Calculated properties

formula; space group; functional; result
tetragonal Fr₂SrF₄; I4/mmm; DFT (r2SCAN); "ab-plane hole mass 27 m0; c-axis hole mass mh,c 4.3 m0"
trigonal RhAsCl₂; P3m1; r2SCAN+rVV10; "ab-plane hole mass 1.7 m0; c-axis hole mass mh,c 2.3 m0"
tetragonal Cs₂NbI₄Br₂; I4/mmm; r2SCAN+rVV10; "ab-plane hole mass 4.9 m0; c-axis hole mass mh,c 20 m0"
Tl2NpTa3O12; R-3m; DFT (r2SCAN); "ab-plane hole mass 3.5 m0; c-axis hole mass mh,c 1.2 m0"
ZrHTeI; R3m; r2SCAN+rVV10; "ab-plane hole mass 0.53 m0; c-axis hole mass mh,c 1.4 m0"
tetragonal Al₂SbSe₄; P4/nnc; r2SCAN+rVV10; "ab-plane hole mass 2.4 m0; c-axis hole mass mh,c 2.2 m0"
triclinic C₂₅H₂₀N₂O₈; P1; r2SCAN+rVV10; "mh* (∥ a) 1.4 m0; hole mass along the b-axis 6.2 m0"
C8H20Cl4O6Tc; Fdd2; r2SCAN+rVV10; "c-axis hole mass mh,c 5.2 m0; mh* (∥ a) 25 m0"
monoclinic Na₂CoV₂O₄F₆·2H₂O; P2₁/c; r2SCAN+U; "hole mass along the b-axis 3.0 m0; mh* (∥ a) 40 m0"
triclinic Tl₂SiS₃; P-1; r2SCAN+rVV10; "effective mass of holes at 9° to the b-axis 0.60 m0; hole effective mass at 16 degrees from the direction perpendicular to the ab plane 1.1 m0; m* of holes at 7° from the normal to (100) 3.0 m0"
triclinic C₆H₁₀CuN₈O₆; P-1; r2SCAN+rVV10; "effective mass of holes at 6° to the b-axis 16 m0; hole mass 21° off [10−1] 30 m0; hole mass 23° off [101] 47 m0"
triclinic TlPuH₂Br₈; P-1; r2SCAN+rVV10; "hole effective mass at 3 degrees from the direction perpendicular to the ab plane 0.58 m0; hole eff. mass (17° from a) 2.6 m0; hole mass 13° off [110] 7.9 m0"
trigonal LiTlNpCl₆; P-31c; r2SCAN+rVV10; "ab-plane hole mass 12 m0; c-axis hole mass mh,c 4.5 m0"
tetragonal LiBiNiF₆; P4₂nm; r2SCAN+U; "ab-plane hole mass 13 m0; c-axis hole mass mh,c 5.4 m0"
monoclinic BaZnIrO₅; C2/c; DFT (r2SCAN); "hole mass along the b-axis 2.7 m0; mh* (∥ a) 5.2 m0; hole effective mass perpendicular to the ab plane 23 m0"
SrAg2SeS; I4cm; r2SCAN+rVV10; "ab-plane hole mass 0.64 m0; c-axis hole mass mh,c 4.1 m0"
triclinic CdFe₃(CO₃)₄; P1; r2SCAN+U; effective mass of holes at 3° to the b-axis 42 m0
TmPaSe4; C2/m; r2SCAN+rVV10; "hole effective mass at 7 degrees from the direction perpendicular to the ab plane 0.41 m0; hole mass along the b-axis 0.67 m0; hole eff. mass (7° from a) 2.2 m0"
Na2BeO2; P21/c; DFT (r2SCAN); "hole mass 8° off [10−1] 8.8 m0; hole mass along the b-axis 28 m0; hole mass 22° off [101] 39 m0"
NaAg2CuCl6; P1; DFT (r2SCAN); "m* of holes at 8° from the c-axis 1.4 m0; hole eff. mass (11° from a) 3.5 m0; effective hole mass at 7 degrees from the direction perpendicular to the a–c plane 11 m0"
orthorhombic La₄As₂O₃S₆; Iba2; DFT (r2SCAN); "c-axis hole mass mh,c 1.5 m0; mh* (∥ a) 2.1 m0; hole mass along the b-axis 3.9 m0"
tetragonal BaSr₂F₆; I4/mmm; DFT (r2SCAN); "ab-plane hole mass 4.3 m0; c-axis hole mass mh,c 12 m0"
monoclinic (NO₂)₂(S₃O₁₀); Cc; r2SCAN+rVV10; "c-axis hole mass mh,c 3.1 m0; hole mass along the b-axis 6.2 m0"
monoclinic Cs₂HgGeS₄; C2; r2SCAN+rVV10; "hole eff. mass (9° from a) 3.2 m0; hole mass along the b-axis 3.8 m0; hole effective mass at 9 degrees from the direction perpendicular to the ab plane 5.9 m0"